We ran r2SCAN+rVV10 with HSE06 band edges on monoclinic Pt3Si(11-1)/tetragonal BaTiO3(100), fit 2 (remark: this method failed a lab check: a barrier's change between two metals on one substrate) and found that its ΦBn is 0.342 eV and its ΦBp is 2.94 eV.
We ran r2SCAN+rVV10 on cuprite Cu2O(110)/tetragonal AgAlSe2(101) and found that its W_sep is 0.964 J m⁻², its minimum distance across the interface d_min is 1.79 Å and its potential step due to the interface dipole is -0.0589 eV.
When Rh(001) on MgF2(110) (rutile structure) is calculated with r2SCAN+rVV10, the interface spacing is 2.11 Å.
We ran r2SCAN+rVV10 with HSE06 band edges on tetragonal Ta4N5(001)/cubic KCl(100) (remark: this method failed a lab check: a barrier's change between two metals on one substrate) and found that its ΦBn is 1.42 eV and its ΦBp is 5.17 eV.
When the rhombohedral NaTlO2(10-14)/monoclinic In2Ge2O7(010) heterointerface is calculated with r2SCAN+rVV10 with HSE06 band edges, the valence band offset ΔEv (positive if lower in In2Ge2O7) is 0.935 eV and the conduction band offset ΔEc (positive if lower in In2Ge2O7) is -1.12 eV.
We ran r2SCAN on Ca2Ni6P5 (#59) and found that its first-step mass gain due to Mg uptake is 4.1 %.
We ran r2SCAN+rVV10 with HSE06 band edges on cubic YPt3(111)/trigonal SrMg2As2(0001) (remark: this method failed a lab check: a barrier's change between two metals on one substrate) and found that its ΦBn is 1.14 eV and its ΦBp is 0.713 eV.
When Fm-3m Ag(110) on P63/mmc MnTe(0001) is calculated with r2SCAN+rVV10, the minimum distance across the interface d_min is 2.85 Å and the potential step due to the interface dipole is -1.09 eV.
When body-centered tetragonal In(001)/tetragonal Zr3GeO8(001) is calculated with r2SCAN+rVV10, the minimum distance across the interface d_min is 2.45 Å and the potential step due to the interface dipole is -0.231 eV.
We ran r2SCAN+rVV10 on cubic YSb(100)/bcc W(100) and found that its W_sep is 3.73 J m⁻², its minimum distance across the interface d_min is 2.89 Å and its Φ(YSb) − Φ(W) is -0.396 eV.
We ran r2SCAN+rVV10 with HSE06 band edges on the pyroxene-type BiGaO3(001)/cubic LaAlO3(100) heterointerface and found that its valence band offset ΔEv (positive if lower in LaAlO3) is 0.748 eV and its conduction band offset ΔEc (positive if lower in LaAlO3) is -1.18 eV.
We ran r2SCAN+rVV10 on Fm-3m Ag(111) on P-31m SrSb2O6(10-11) and found that its minimum distance across the interface d_min is 2.24 Å and its potential step due to the interface dipole is -0.880 eV.
We ran r2SCAN+rVV10 on cubic ZnAl2O4(100)/cubic PbTiO3(100) and found that its W_sep is 2.30 J m⁻², its minimum distance across the interface d_min is 1.87 Å and its potential step due to the interface dipole is 1.49 eV.
When the tetragonal Li2CN2(100)/orthorhombic Sr2Sn(001) heterointerface is calculated with r2SCAN+rVV10 with HSE06 band edges, the valence band offset ΔEv (positive if lower in Sr2Sn) is -3.32 eV and the conduction band offset ΔEc (positive if lower in Sr2Sn) is 1.07 eV.
When the Co(0001)/wolframite-type MgWO4(010) interface is calculated with r2SCAN+rVV10 with HSE06 band edges, the ΦBn is 0.752 eV.
When the orthorhombic LaScO3(001)/orthorhombic CsS(011) heterointerface is calculated with r2SCAN+rVV10 with HSE06 band edges, the valence band offset ΔEv (positive if lower in CsS) is -1.93 eV and the conduction band offset ΔEc (positive if lower in CsS) is 1.21 eV.